Simulation summary

VFeCoGa (space group F-43m) (-1.6% uniaxial strain along [001]) was studied in MS1, where its volume equals 11.5 A^3/atom.